First-principles data

optB88-vdW//rev-vdW-DF2 run on *AlH2(CH3) → *AlH(CH3) + *H on Al3Ti(110) (Al-terminated) (remark: the same calculation in rev-vdW-DF2 missed its lab check) finished: intrinsic activation energy of the surface step, from the adsorbed reactant = 0.43 eV, ETS relative to the gas-phase reactant = -1.48 eV